When SiGeS₂Se₂ (P1, triclinic) is calculated with PBEsol (remark: doubtful: it includes the strain energy of another functional's geometry), the mixing energy relative to GeSSe and SiSSe in the Pc structure is -5.073 meV per atom.